rhombohedral CsYTe2 [R-3m, no. 166] by DFT (PBEsol) => bulk modulus K 30 GPa